Computed values

| Crystal | System | Theory | Remark | Atoms-in-molecules (AIM) charge on Si in the ground state [e] | Bader charge on core-ionised Si, counting the hole's positive charge [e] |
|---|---|---|---|---|---|
| Si(100)-(2×1) with every dimer capped by one OH and one H, the OH groups aligned on one side of the row | surface Si atom (bonded to 3 Si, and to C of the adsorbate; 1.5 Å below the adsorbate-free surface's top heavy atom) beside reacted AlMe3 (split into C2H7AlO (with OH from the slab, on O) and CH3 (on Si)), surface concentration Γ = 0.85 nm⁻² | r²SCAN on r²SCAN+rVV10 geometries | other products may be lower | 0.86 | -0.67 |
| amorphous SiO2 with 4.1 OH per nm² | surface Si atom (bonded to 3 O, and to F of the adsorbate; 1.7 Å below the adsorbate-free surface's top heavy atom) beside reacted XeF2 (split into FXe (on O) and F (on Si)), coverage 0.69 per nm² | r²SCAN on r²SCAN+rVV10 geometries | one small patch, and a learned potential made the glass; the surface is metastable, as it has a lower form; other products may be lower | 3.23 | 3.51 |